AgZn2Cl5 in #63 / r²SCAN+rVV10 / density of states effective mass of holes 17 m_e / N_V (300 K) 1.8e+21 per cm³ / splitting of the top two valence bands 0.00 eV
Y2CuSi3 in #191 / r²SCAN / compression modulus 106 GPa
Tb5Tl3 in #140 / r²SCAN / interband contribution to ε_2 at 0.5 eV 59 / interband contribution to ε_2 at 0.75 eV 40 / interband contribution to ε_2 at 1 eV 37 / interband contribution to ε_2 at 1.25 eV 31 / interband contribution to ε_2 at 1.5 eV 21 / interband contribution to ε_2 at 2 eV 11
Sc4GePTe2 in P2/m / r²SCAN / 3d orbital population per Sc atom (occupied states) 1.8 / barycentre of the filled part of the Sc 3d band referenced to the Fermi energy -2.72 eV / 4s orbital population per Ge atom (occupied states) 1.4 / barycentre of the filled part of the Ge 4s band referenced to the Fermi energy -8.61 eV / 4p orbital population per Ge atom (occupied states) 3.4 / barycentre of the filled part of the Ge 4p band referenced to the Fermi energy -2.11 eV